Simulation summary

crystal; space group; theory; mean atomic volume [Å^3/atom]
Pd2CuAl; I4/mmm; r2SCAN+D3(BJ)-ATM; 13.5
Cs4Ca4AsPSb2; I4mm; PET-OMat-S (machine-learned potential); 40.5